DFT results

formula, symmetry, system, method, remark, result, observed
ScTe2, Immm, +0.5% uniaxial strain along [010], PBEsol, -, "density of states within about 0.2 eV of the Fermi level 0.359 states/eV per atom; uniaxial stress, positive in tension 0.655 GPa", -
RhNi₄, "I4/mmm, #139", -, SevenNet-l3i5 (machine-learned potential), -, bulk modulus 206 GPa, -
Rh₄NiCu, "P3m1, #156", -1.6% uniaxial deformation along [0001], r2SCAN, -, density of states within about 0.2 eV of the Fermi level 1.100 states/eV per atom; spin polarisation near the Fermi level -13.93 %; largest spin moment on one atom 1.020 μB, -
YMnCuSb2, I-4m2, -, r2SCAN, not the ground state, magnetic moment 0.83 μB/atom, -
CoIrF₆, "P3, #143", -, PET-OMat-S (machine-learned potential), -, bulk modulus 34 GPa, -
Hf₂MnPt₉, "P4/mmm, #123", FM, AM05, -, magnetic moment 0.37 μB/atom, -
Mg2TeCl2, P-3m1, -, r2SCAN+D3(BJ), -, electron effective mass 0.40 m_e, -
Hf₄Pt₃Pd, "Pm, #6", -, LDA, -, formation energy -1.05 eV/atom, -
Ru₂PdNi₃GeSi₂, "Ama2, #40", under 3 GPa pressure, r2SCAN, -, volume 12.2 Å³/atom, -
CaPtO₃, "Cmcm, #63", -, r2SCAN, -, calculated smallest direct gap 1.673 eV, -
CuFePb, P4/nmm, on the lattice of CuFeSb, r2SCAN, -, magnetic moment 0.89 μB/atom, -
P, Pa-3, at 6 GPa, PBEsol+D3(BJ), doubtful, density of states within about 0.4 eV of the Fermi level 0.323 states/eV per atom, -
SrMgAg2In2, P-3m1, -, TM, -, formation energy -0.24 eV/atom, -
HfTiSi₂C₄, "P3m1, #156", -, LDA, -, hole mass (harmonic mean over directions) 1.225 m_e, -
RuNi3Al4, P4/mmm, -, PBEsol, -, elastic constant C33 263.7 GPa; elastic constant C44 129.4 GPa; Poisson's ratio (Hill average) 0.277; longitudinal speed of sound in a polycrystal 6.896 km/s; transverse speed of sound in a polycrystal 3.830 km/s; elastic Debye temperature 553.0 K, -
CFN, Imm2, -, r2SCAN+D3(BJ), doubtful: two programs disagree under rVV10, volume 15.9 Å³/atom, -
Mo₂CrRuN₄, "P3m1, #156", "P3m1 site ordering, fraction of unlike pairs = 4%", rMS-RPBEl, doubtful: it includes the strain energy of another functional's geometry, energy relative to the P-3m1 order with 18% unlike pairs 23.08 meV/atom, -
HfZr₂TiO₈, "C222, #21", ε_biax = -3% in the (010) plane, GW (G0W0@r2SCAN), -, calculated smallest direct gap 5.436 eV, -
TiCo₇, "P6̄m2, #187", -, r2SCAN, doubtful, elastic constant C13 129.5 GPa; elastic constant C33 324.5 GPa; elastic constant C44 63.61 GPa; largest spin moment on one atom 1.883 μB; Poisson's ratio (Hill average) 0.428; longitudinal speed of sound in a polycrystal 5.364 km/s, -
Zn₂SeO, "P4̄m2, #115", -, HSE06, -, calculated smallest direct gap 1.485 eV; shear modulus (Hill average) 34.05 GPa; Young's modulus (Hill average) 90.94 GPa; elastic constant C11 158.1 GPa; elastic constant C12 65.98 GPa; elastic constant C13 75.69 GPa, -
indium(III) telluride, "Fdd2, #43", -, PBEsol, -, density 6.931 g/cm³; mean distance to the nearest neighbour 2.928 Å; lattice constant a 13.12 Å; lattice constant b 13.51 Å; lattice constant c 6.620 Å; mean distance from the In site to its 6 nearest neighbours 3.045 Å, In2Te3 (F-43m): density 5.8 g/cm³
C16H6S6, C2/c, at 6 GPa, optB88-vdW, -, electron effective mass 1.89 m_e, -
FeB, Cmcm, "+1.5% uniaxial strain along [010], other dimensions held", LDA, -, calculated band gap 0.00 eV, "unstrained FeB (Pnma): band gap 0 eV (a metal, no gap)"
Mo3Rh2Cu3, R32, -, PBEsol, -, calculated band gap 0.00 eV, -